Computed values

[PET-OMAD-S (machine-learned potential)] In6Sb2SeS3 (Amm2) (remark: doubtful: the cell and its end members may not have kept one structure): energy of mixing from In3SbSe2 and In3SbS2 in the I4/mmm structure = 1.185 meV/atom
[AM05] ordered In3SbSe1.5S0.5 (#38) (remark: doubtful: it includes the strain energy of another functional's geometry): energy of mixing from In3SbSe2 and In3SbS2 in the I4/mmm structure = 1.096 meV/atom